DFT (r2SCAN) gives filled skutterudite Fe<sub>4</sub>BaP<sub>12</sub> an EFG tensor eigenvalue V<sub>zz</sub> for P of -6.25 ×10²¹ V/m² and a η<sub>Q</sub>(P) of 0.69.

DFT (r2SCAN) predicts that Sc<sub>6</sub>TeO<sub>12</sub> in R-3, No. 148 has a Te–O nearest-neighbor distance of 1.92 Å and a Sc–O nearest-neighbor distance of 2.04 Å.

DFT (r2SCAN) gives PtPd<sub>2</sub>Zr in P4/mmm, No. 123 a shortest Pd–Pd distance of 2.82 Å and a Zr–Pt nearest-neighbor distance of 2.82 Å.

hybrid DFT (HSE06) gives Ti<sub>8</sub>K<sub>3</sub>O<sub>17</sub> in Cm, No. 8 a theoretical E<sub>g</sub>^dir of 1.31 eV.